DFT results

Calculations on Pb3ZrO5 (Pmma) with r2SCAN+rVV10 yield an E_form of -2.1 eV per atom.
Calculations on Ti3Ag2Ge3 (Cmcm) with r2SCAN yield an E_form of -0.2 eV per atom.
Calculations on CuAuO(SeO3) (P-1) with r2SCAN+rVV10 yield an E_form of -0.6 eV per atom.
Calculations on Zr2VSi (P42/n) with r2SCAN yield an E_form of -0.4 eV per atom.
Calculations on PdAsS (P213) with r2SCAN yield an E_form of -0.4 eV per atom.
With r2SCAN+rVV10, we obtain for Zn3ZrS5 (Pmn21) (nonmagnetic calculation) an E_form of -1.2 eV per atom.
With r2SCAN, we obtain for Mg22Si25 (P-3) (nonmagnetic calculation) an E_form of 0.0 eV per atom.
Calculations on MnFe2O4 (R-3m) with r2SCAN+U+rVV10 yield an E_form of -1.7 eV per atom. In experiments on MnFe2O4 (Fd-3m), the formation enthalpy is -1229 kJ/mol, or -1.8194 eV/atom (298 K).
Calculations on In2SnO4 (Pc) with r2SCAN+rVV10 yield an E_form of -1.7 eV per atom.
With B3LYP, we obtain for ThTaN3 (Pnma) an E_form of -1.6 eV per atom.
Calculations on Li3O (Fd-3m) with r2SCAN yield an E_form of -1.3 eV per atom.
With r2SCAN+U, we obtain for SrZnNiO3 (Pmmn) an E_form of -1.9 eV per atom.
Calculations on LiCrO2 (Cmc21) with r2SCAN+U yield an E_form of -2.4 eV per atom.
With r2SCAN+rVV10, we obtain for AuSnBO4 (P21/c) an E_form of -1.7 eV per atom.
With r2SCAN, we obtain for K2NaCr3H12 (C2/c) an E_form of -0.2 eV per atom.
Calculations on FeCo2Pt3 (Cmmm) with r2SCAN yield an E_form of -0.2 eV per atom.
With r2SCAN, we obtain for CeMnNi4 (F-43m) an E_form of -0.3 eV per atom.
With r2SCAN, we obtain for Mn4Co8Si3B (Pm-3m) an E_form of -0.3 eV per atom.
Calculations on Sr2MoO5 (P21/c) with r2SCAN+rVV10 yield an E_form of -2.9 eV per atom.
With r2SCAN, we obtain for SrCaFe2As3P (Pm) an E_form of -0.8 eV per atom.
With r2SCAN, we obtain for rocksalt-derived Mg2NbN3 (C2/m) an E_form of -1.2 eV per atom.
Calculations on MnVSe3F (Cm) with r2SCAN+rVV10 yield an E_form of -1.3 eV per atom.
Calculations on LaYRhAl4Si2 (I4mm) with r2SCAN yield an E_form of -0.8 eV per atom.
With r2SCAN, we obtain for SrSc3As3 (Pnma) an E_form of -1.2 eV per atom.
With r2SCAN, we obtain for In3WO6 (Pm) an E_form of -1.8 eV per atom.
With r2SCAN+U, we obtain for BaMnFe4O8 (P31c) an E_form of -1.9 eV per atom.
Calculations on InRhTiO5 (P1) with r2SCAN yield an E_form of -2.0 eV per atom.
Calculations on LaYSiS5 (C2/c) with r2SCAN+rVV10 yield an E_form of -1.8 eV per atom.
With r2SCAN+rVV10, we obtain for Y2Cr2S5 (Pca21) an E_form of -1.7 eV per atom.
Calculations on W3S7 (C2) with r2SCAN+rVV10 yield an E_form of -0.8 eV per atom.
With r2SCAN+D4, we obtain for LiCdBi (Pnma) an E_form of -0.3 eV per atom.
Calculations on NiHf2GeTe5 (R-3m) with r2SCAN+rVV10 yield an E_form of -0.7 eV per atom.